When WRh2 (I4/mmm) is calculated with HSE12s, the lowest optical phonon at the zone centre (negative if imaginary) is 139.3 cm⁻¹.
When ordered PtSe1.2Te0.8 (#164) is calculated with rVV10, the lowest optical phonon at the zone centre (negative if imaginary) is 20.17 cm⁻¹.
When Ge2Si7C (#160) is calculated with PET-OMat-S (machine-learned potential), the lowest optical phonon at the zone centre (negative if imaginary) is 65.97 cm⁻¹.
When Sc2Co3Al (#194) is calculated with PBEsol, the lowest optical phonon at the zone centre (negative if imaginary) is 102.0 cm⁻¹.
We ran MACE-MPA-0 (machine-learned potential) on Ti4CoCu (#123) and found that its lowest optical phonon at the zone centre (negative if imaginary) is 105.0 cm⁻¹.
We ran PBEsol on lonsdaleite silicon and found that its lowest optical phonon at the zone centre (negative if imaginary) is 94.05 cm⁻¹.
We ran PET-OMat-S (machine-learned potential) on Zn2SbV3O8 (#166) (remark: not the ground state) and found that its lowest optical phonon at the zone centre (negative if imaginary) is 106.5 cm⁻¹.
When KVN2 (#227) is calculated with PBEsol, the lowest optical phonon at the zone centre (negative if imaginary) is -155.0 cm⁻¹ and the birefringence (extraordinary less ordinary index) is 0.000.
We ran PBEsol on Mg3PtAg2 (#123) and found that its lowest optical phonon at the zone centre (negative if imaginary) is 79.12 cm⁻¹, its reflectance at 589 nm is 72.22 %, its refractive index at 589 nm is 1.515, its extinction coefficient at 589 nm is 3.935, its refractive index at 193 nm is 0.851 and its extinction coefficient at 193 nm is 1.292.
When Cs2NiTeO6 (#164) is calculated with PBEsol, the lowest optical phonon at the zone centre (negative if imaginary) is 43.78 cm⁻¹, the mean electronic relative permittivity is 4.019 and the long-wavelength refractive index (mean over directions) is 2.005.
When TiRu6Si5 (#65) is calculated with PBEsol, the lowest optical phonon at the zone centre (negative if imaginary) is 88.76 cm⁻¹.
When LiAg2NbSe4 (#111) is calculated with r2SCAN, the lowest optical phonon at the zone centre (negative if imaginary) is 46.99 cm⁻¹.
When Rh7Zn (Fm-3m) is calculated with PET-OMat-S (machine-learned potential), the lowest optical phonon at the zone centre (negative if imaginary) is 111.7 cm⁻¹.
When AgAuNiSn (#156) is calculated with HSE06, the lowest optical phonon at the zone centre (negative if imaginary) is 50.92 cm⁻¹.
When Cs2PuO2F4 (#12) is calculated with SevenNet-0 (machine-learned potential), the lowest optical phonon at the zone centre (negative if imaginary) is 39.90 cm⁻¹.
We ran SevenNet-l3i5 (machine-learned potential) on Zr3CrIn2C2 (P3m1) and found that its lowest optical phonon at the zone centre (negative if imaginary) is 47.12 cm⁻¹.
When NiAu2CuIn2 (P3m1) is calculated with PET-OMat-S (machine-learned potential), the lowest optical phonon at the zone centre (negative if imaginary) is 48.93 cm⁻¹.
When ordered Mg0.25Cd0.25Zn0.5O (#65) is calculated with PET-OMat-S (machine-learned potential), the lowest optical phonon at the zone centre (negative if imaginary) is -105.3 cm⁻¹.
We ran PET-OMat-S (machine-learned potential) on ordered Ni3Al0.5Ga0.5Si2 (#191) and found that its lowest optical phonon at the zone centre (negative if imaginary) is 89.39 cm⁻¹.
We ran MACE-MPA-0 (machine-learned potential) on Li5PTe (#123) and found that its lowest optical phonon at the zone centre (negative if imaginary) is 67.21 cm⁻¹.
When Au2CuSn (#225) (at p = 6 GPa) is calculated with r2SCAN, the lowest optical phonon at the zone centre (negative if imaginary) is 87.57 cm⁻¹.
We ran PET-OMat-S (machine-learned potential) on Pd5Cd (#12) and found that its lowest optical phonon at the zone centre (negative if imaginary) is 85.82 cm⁻¹.
We ran r²SCAN+D3(BJ) on C20H20F6O4PS12 (P-1) (at 1.5 GPa) and found that its lowest optical phonon at the zone centre (negative if imaginary) is 39.77 cm⁻¹.
We ran MACE-MPA-0 (machine-learned potential) on BaRu3Cu2 (#191) and found that its lowest optical phonon at the zone centre (negative if imaginary) is -54.16 cm⁻¹.
When MgCd3Hg2Te6 (#5) is calculated with PET-OMat-S (machine-learned potential), the lowest optical phonon at the zone centre (negative if imaginary) is 20.77 cm⁻¹.
We ran PBEsol on B4P3As (#156) and found that its lowest optical phonon at the zone centre (negative if imaginary) is 131.1 cm⁻¹, its mean electronic relative permittivity is 9.399, its long-wavelength refractive index (mean over directions) is 3.066 and its birefringence (extraordinary less ordinary index) is 0.101.
We ran EAM (force field) on WPd4 (#87) and found that its lowest optical phonon at the zone centre (negative if imaginary) is 109.2 cm⁻¹.
We ran N12 on Sr2AgBi (#123) (starting from P4/mmm structure 1) and found that its lowest optical phonon at the zone centre (negative if imaginary) is 64.17 cm⁻¹.
We ran PBEsol on Cs2BaZn2Se4 (C2/m) and found that its lowest optical phonon at the zone centre (negative if imaginary) is 36.94 cm⁻¹.
We ran MACE-MPA-0 (machine-learned potential) on FeRh2Al4 (#139) and found that its lowest optical phonon at the zone centre (negative if imaginary) is 89.67 cm⁻¹.
When TaWAl10 (#149) is calculated with HSE06, the lowest optical phonon at the zone centre (negative if imaginary) is 117.1 cm⁻¹.
When SrFe7O12 (#204) is calculated with MACE-MPA-0 (machine-learned potential), the lowest optical phonon at the zone centre (negative if imaginary) is -95.56 cm⁻¹.